transition-state theory on rev-vdW-DF2//r2SCAN+rVV10 predicts that the reaction O-[C3H9Si]* + RuCpEt(CO)2 → O-Ru(C5H5)(CO)2* + [C3H9Si]Et (RuCpEt(CO)2 = dicarbonyl(cyclopentadienyl)(ethyl)ruthenium) at a full inhibitor layer of (dimethylamino)trimethylsilane (bound by SiMe3(NMe2) + H* → SiC3H9* + C2H7N; 2.8 per nm²) on non-crystalline SiO$_{2}$ with 4.1 surface OH groups per square nanometer (1.45 nm² supercell, gas pressure 10 Pa) (remark: not checked against measurements; from a constrained structure, not a true saddle; one patch of a glass that a learned potential made; the slab has a lower form; with estimated vibrations) has a log10 of the rate constant of the reaction from the adsorbed state in s⁻¹ (250 °C) of -25.1.

transition-state theory on rev-vdW-DF2//r2SCAN+rVV10 predicts that the reaction O-H* + HfCp(OMe)3 → O-Hf(OMe)3* + CpH (HfCp(OMe)3 = (cyclopentadienyl)trimethoxohafnium) on β-Si$_{3}$N$_{4}$(0001) with 6.0 OH/nm² and 6.0 NH/nm² (1.50 nm² supercell, gas pressure 10 Pa) (remark: this method missed its lab check on sticking probabilities; a higher saddle may lie on the way; the slab has a lower form; with estimated vibrations) has a log10 of the rate constant of the reaction from the adsorbed state in s⁻¹ (250 °C) of 3.6.

transition-state theory on ωB97M-V//r2SCAN+rVV10 predicts that the reaction [C5H7O2]* + Ru(EtCp)2 → EtCp* + [C5H7O2]Ru(EtCp)* (Ru(EtCp)2 = bis(ethylcyclopentadienyl)ruthenium) at a full inhibitor layer of acetylacetone (enol) (bound by Hacac + OH* → C5H7O2* + H2O; 3.6 per nm²), less one molecule per cell, on amorphous Al2O3 with 7.2 OH per nm² (1.11 nm² cell, gas at 10 Pa) (remark: not checked against measurements; from a constrained structure, not a true saddle; one patch of a glass that a learned potential made; the slab has a lower form; with estimated vibrations) has a log10 of the rate constant of the reaction from the adsorbed state in s⁻¹ (250 °C) of -46.6.

transition-state theory on rev-vdW-DF2//r2SCAN+rVV10 predicts that the reaction O-[C4H12NSi]* + Hf(NMe2)4 → O-Hf(NMe2)3* + [C4H12NSi]NMe2 (Hf(NMe2)4 = tetrakis(dimethylamido)hafnium) at a full inhibitor layer of bis(dimethylamino)dimethylsilane (bound by SiMe2(NMe2)2 + H* → SiC4H12N* + C2H7N; 1.7 per nm²) on non-crystalline HfO$_{2}$ with 6.7 surface OH groups per square nanometer (1.19 nm² supercell, gas pressure 10 Pa) (remark: not checked against measurements; a higher saddle may lie on the way; an unconfirmed saddle; one patch of a glass that a learned potential made; other bonds change too; with estimated vibrations) has a log10 of the rate constant of the reaction from the adsorbed state in s⁻¹ (250 °C) of -11.0.

transition-state theory on rev-vdW-DF2//r2SCAN+rVV10 gives the reaction Ru(EtCp)2 → Ru(EtCp)* + EtCp* (Ru(EtCp)2 = bis(ethylcyclopentadienyl)ruthenium) at a full inhibitor layer of ethanol (bound by EtOH → C2H5O* + ½ H2; 6.7 per nm²) on bare W(110) (1.48 nm² cell, gas at 10 Pa) (remark: not checked against measurements; from a constrained structure, not a true saddle; the inhibitors move aside, over an unknown barrier; with estimated vibrations) a log10 of the rate constant of the reaction from the adsorbed state in s⁻¹ (250 °C) of -58.7.